{"compound": "interstitial H in amorphous InGaZnO4 (cooled at 3 K/ps)", "method": "HSE06", "remark": "a learned potential made the glass; not checked against measurements", "standard deviation among sites of the lowest single-hop oxygen-to-oxygen proton hopping barrier, charge state +1 [eV]": 0.22}
{"compound": "α-cristobalite SiO2(101) with 4.9 single silanols per nm²", "system": "surface O atom (bonded to Si, and to Al of the adsorbate; 0.3 Å below the adsorbate-free surface's top heavy atom) beside the adsorbed product of the step O-H* + AlEt3 → O-AlEt2* + C2H6, coverage 0.61 per nm²", "method": "r2SCAN ΔSCF on r2SCAN+rVV10 geometries", "remark": "its lab check passed, but had no case like this; the product may have lower forms", "O 1s XPS peak position on a binding-energy scale zeroed at the adsorbate-free surface's vacuum level and calibrated with one measured line [eV]": 536.50, "ΔBE(O 1s) vs. the substrate peak [eV]": -1.47, "initial-state contribution to the substrate-referenced oxygen 1s binding-energy shift [eV]": -1.28, "final-state relaxation term in BE(O 1s) − BE(substrate O 1s) [eV]": -0.19}
{"compound": "bare Ru(0001)", "system": "reaction RuCp2 → C10H9Ru* + H* (by C-H scission; RuCp2 = bis(cyclopentadienyl)ruthenium) at a full inhibitor layer of 3-hexyne (bound by hexyne → C6H9* + ½ H2; 3.2 per nm²), 1.57 nm² cell", "method": "optB88-vdW//r2SCAN+rVV10", "remark": "not checked against measurements; the inhibitors move aside, over an unknown barrier", "ΔE_r for forming the adsorbed products from the non-interacting reactants [eV]": 1.60}
{"compound": "loss of one H atom from adsorbed Mo(CH2CHCHCH2) to the Mo(110) surface, leaving Mo(CH2CHCHCH)* and H*", "method": "r2SCAN+rVV10//rev-vdW-DF2", "remark": "the same calculation in rev-vdW-DF2 missed its lab check", "forward barrier E_a,fwd, referenced to the adsorbed reactant [eV]": 0.76}